the study of a defect (r2SCAN+rVV10, against HSE06's band edges) run on HfI4 (space group C2/c), iodine-site tellurium (Te_I) finished: E_form (mid-gap Fermi level, growth conditions favoring the defect) = 1.24 eV
the study of a defect (r2SCAN, against HSE06's band edges) run on AlCu2BS4 (space group I-4), sulfur-site phosphorus (P_S) finished: E_form (mid-gap Fermi level, growth conditions favoring the defect) = 1.20 eV
the study of a defect (r2SCAN+rVV10, against HSE06's band edges) run on ScOI (space group P6cc), scandium-site chromium (Cr_Sc) finished: E_form (mid-gap Fermi level, growth conditions favoring the defect) = 1.54 eV
the study of a defect (r2SCAN, against HSE06's band edges, with one trapped carrier's self-interaction removed) run on Al5GaIn5ScTeS17 (space group P1), aluminum-site beryllium (Be_Al) finished: E_form (mid-gap Fermi level, growth conditions favoring the defect) = 0.88 eV
the study of a defect (r2SCAN, against HSE06's band edges) run on Al4Ga2AuCu5O12 (space group P2/m), oxygen-site nitrogen (N_O) finished: E_form (mid-gap Fermi level, growth conditions favoring the defect) = 2.76 eV
the study of a defect (r2SCAN, against HSE06's band edges) run on ScCu2YTeSe3 (space group P63mc), hydrogen interstitial defect (H_i) finished: E_form (mid-gap Fermi level, growth conditions favoring the defect) = 1.41 eV
the study of a defect (r2SCAN, against HSE06's band edges) run on Cu6Ca2Li4As4S13 (space group I-42m), copper-site nickel (Ni_Cu) finished: E_form (mid-gap Fermi level, growth conditions favoring the defect) = 0.86 eV
the study of a defect (r2SCAN, against HSE06's band edges) run on rocksaline WMgN2, magnesium-site lithium (Li_Mg) finished: E_form (mid-gap Fermi level, growth conditions favoring the defect) = -1.43 eV
the study of a defect (r2SCAN, against HSE06's band edges) run on BaCuZnPTe (space group Pnma), interstitial H finished: E_form (mid-gap Fermi level, growth conditions favoring the defect) = 1.33 eV
the study of a defect (r2SCAN+rVV10, against HSE06's band edges, with one trapped carrier's self-interaction removed) run on orthorhombic GeS (space group Pnma), sulfur-site nitrogen (N_S) finished: E_form (mid-gap Fermi level, growth conditions favoring the defect) = 1.75 eV
the study of a defect (r2SCAN, against HSE06's band edges) run on Al2SeO6 (space group P42/mnm), fluorine interstitial defect (F_i) finished: E_form (mid-gap Fermi level, growth conditions favoring the defect) = 4.85 eV, E_f(F_i) at E_F = E_VBM + E_g/2 with μ_F at its elemental value = 2.33 eV
the study of a defect (r2SCAN+rVV10, against HSE06's band edges) run on WSnO4 (space group P21/c), oxygen-site nitrogen (N_O) finished: E_form (mid-gap Fermi level, growth conditions favoring the defect) = 1.41 eV
the study of a defect (r2SCAN, against HSE06's band edges) run on zinc-blende RuC, hydrogen interstitial defect (H_i) finished: E_form (mid-gap Fermi level, growth conditions favoring the defect) = 1.48 eV
the study of a defect (r2SCAN, against HSE06's band edges) run on Ga2BeO4 (space group R-3), hydrogen interstitial defect (H_i) finished: E_form (mid-gap Fermi level, growth conditions favoring the defect) = 0.36 eV
the study of a defect (r2SCAN+rVV10, against HSE06's band edges) run on GeSi14C15 (space group Cm), carbon-site boron (B_C) finished: E_form (mid-gap Fermi level, growth conditions favoring the defect) = 1.96 eV
the study of a defect (r2SCAN+rVV10, against HSE06's band edges, with one trapped carrier's self-interaction removed) run on Ca2RbAsI2 (space group P-3m1), iodine-site tellurium (Te_I) finished: E_form (mid-gap Fermi level, growth conditions favoring the defect) = 0.26 eV
the study of a defect (r2SCAN, against HSE06's band edges) run on K3Ag3Bi2 (space group R-3m), interstitial H finished: E_form (mid-gap Fermi level, growth conditions favoring the defect) = 1.51 eV
the study of a defect (r2SCAN, against HSE06's band edges) run on Y4O4TeF2 (space group R-3m), hydrogen interstitial defect (H_i) finished: E_form (mid-gap Fermi level, growth conditions favoring the defect) = 0.35 eV
the study of a defect (r2SCAN+rVV10, against HSE06's band edges, with one trapped carrier's self-interaction removed) run on Ba4Pt2HfTiO12 (space group P-3m1), K on Ba's site finished: E_form (mid-gap Fermi level, growth conditions favoring the defect) = -0.45 eV
the study of a defect (r2SCAN, against HSE06's band edges, with one trapped carrier's self-interaction removed) run on ZnMgSe2 (space group Pmc21), magnesium-site lithium (Li_Mg) finished: E_form (mid-gap Fermi level, growth conditions favoring the defect) = 0.11 eV
the study of a defect (r2SCAN, against HSE06's band edges) run on TaHf2O2N3 (space group Cmcm), hafnium-site aluminum (Al_Hf) finished: E_form (mid-gap Fermi level, growth conditions favoring the defect) = 2.25 eV
the study of a defect (r2SCAN, against HSE06's band edges) run on rhombohedral AlBiO3 (space group R3c), argon interstitial defect (Ar_i) finished: E_form (mid-gap Fermi level, growth conditions favoring the defect) = 8.51 eV, energy to form the interstitial from its elemental reservoir at a mid-gap Fermi level = 8.51 eV
the study of a defect (r2SCAN, against HSE06's band edges, with one trapped carrier's self-interaction removed) run on Ga4Zn3Ge3N10 (space group P21), gallium-site magnesium (Mg_Ga) finished: E_form (mid-gap Fermi level, growth conditions favoring the defect) = 1.14 eV
the study of a defect (r2SCAN, against HSE06's band edges) run on Ba2Sb2O5 (space group Pnma), oxygen-site nitrogen (N_O) finished: E_form (mid-gap Fermi level, growth conditions favoring the defect) = 2.20 eV